1T-HfS<sub>2</sub>, phosphorus substituting for sulfur
functional: DD-RSH-CAM
remark: this charge state isn't settled
shortest P–S bond length, q = +3: 2.13 Å
off-center displacement of P (charge state +3): 1.70 Å
shortest P–Hf bond length, q = 0: 2.58 Å
off-center displacement of P (charge state 0): 0.06 Å